Calculated properties

MACE-MPA-0 (machine-learned potential) gives NbO4Ti [Cmmm, #65] a V/N of 12 Å³/atom.
DFT (LDA) predicts that CNTiW [P3m1, #156] has a V/N of 10 Å³/atom.